Computed values

When a Si atom (in C2H6ClSi; bonded to 2 C and Cl, and to O of the surface) of reacted SiMe2Cl2 (split into C2H6ClSi (on Hf and O) and Cl (on Hf)) on hydroxylated (-111) face of monoclinic-phase HfO<sub>2</sub> bearing 2.3 terminal and 2.3 bridging OH groups per square nanometer (θ = 0.76 nm⁻²) is calculated with PBEsol ΔSCF on r2SCAN+rVV10 geometries (remark: not checked against measurements; other products may be lower), the core-level Si 2p3/2 binding-energy shift (relative to Si bonded to 2 C and 2 Cl in gaseous SiMe2Cl2) is -1.44 eV.